Calculated properties

GGA-PBEsol gives Sn₂SSeTe₂ in C2 an effective mass of electrons of 0.11 m_0. GGA-PBEsol predicts that MgGa₂Se₂Te₂ in P1 has an effective mass of electrons of 0.16 m_0. r²SCAN predicts that Cs₂CaS₂ in Ibam has an effective mass of electrons of 0.36 m_0. GGA-PBEsol gives In₂AlGaS₂TeSe in Pm an effective mass of electrons of 0.31 m_0. DFT-LDA gives Rb₂OsO₂F₄ in C2/m an effective mass of electrons of 3.98 m_0. OFR2 predicts that Cs₂ZnO₂ in I4/mmm has an effective mass of electrons of 0.52 m_0. GGA-PBEsol gives LuRhH₆ in R3̄m an effective mass of electrons of 0.49 m_0. r²SCAN+rVV10 gives In2PbI6 in R3 an effective mass of electrons of 0.86 m_0. r²SCAN+D3(BJ) predicts that GaAl₂Te₃ in C2/m has an effective mass of electrons of 0.36 m_0. r²SCAN gives Be₃CdZn₃S₇ in R3m an effective mass of electrons of 0.38 m_0. r²SCAN gives Li2ThGeS4 in P2/m an effective mass of electrons of 0.82 m_0. OFR2 predicts that Cs₅H₄F in R3̄m (remark: doubtful) has an effective mass of electrons of 0.59 m_0. r²SCAN+SOC gives Sn₂F₃Br in Cmcm an effective mass of electrons of 0.49 m_0. PBEsol+D3(BJ) gives NaLaSeS in C2/m (remark: doubtful) an effective mass of electrons of 0.50 m_0. r²SCAN gives BaTiN₂ in I4̄2d an effective mass of electrons of 1.55 m_0. r²SCAN+D3(BJ)-ATM gives SrCaMgAs2 in Cmc21 an effective mass of electrons of 0.34 m_0. GLLB-SC gives BaPb3S4 in Cmmm (remark: doubtful) an effective mass of electrons of 0.23 m_0. r²SCAN+SOC gives In₂C₃N₆ in R32 an effective mass of electrons of 1.24 m_0. vdW-DF-C09 gives Sn3S5Te in P31m (remark: doubtful: it relaxed to a cell whose proportions differ from the given one's by over 8%) an effective mass of electrons of 0.30 m_0. r²SCAN+rVV10 predicts that SnHfSi₂O₈ in P2/m has an effective mass of electrons of 0.60 m_0. WC gives NbGaF₆ in P312 (remark: doubtful) an effective mass of electrons of 5.00 m_0. GGA-PBEsol gives Na₂LiVS₂Se₂ in P2 an effective mass of electrons of 2.19 m_0. r²SCAN predicts that Al2S2Se in Imm2 has an effective mass of electrons of 0.40 m_0. WC gives Sr₄O₂IBr₃ in Cm an effective mass of electrons of 0.32 m_0.